Formula & Symmetry & Case & experiment & Method & Remark & Surface energy [J/m²] \\
\hline
NbHfO₄(010) surface & Pmmn & d_slab = 7.2 Å & - & optB86b-vdW & doubtful: it includes the strain energy of another functional's geometry & 1.09 \\
B1 titanium monocarbide(001) surface & - & d_slab = 12.9 Å & TiC (Fm-3m): mean surface energy 1.19 J/m² (polycrystal) & DFT-PBE & - & 1.68 \\